Computed values

Task: estimate the r2SCAN on r2SCAN+rVV10 geometries result for a free-standing brookite TiO2 nanosheet with (010) faces and 4 cation layers (Miller indices referred to a 9.2 × 5.4 × 5.1 Å cell, clean surface) (remark: not checked against measurements; these methods wrongly put other TiO2 phases below rutile).
Answer: energy relative to the bulk rutile (P42/mnm) phase 356.4 meV per cation and energy of the crystal that it was cut from relative to the bulk rutile (P42/mnm) phase -28.7 meV per cation